{"formula": "CoPdPt6Ge4", "sg": "Pm, No. 6", "xc": "PBEsol", "average distance between Ge and its 7 nearest neighbours [Å]": 2.519}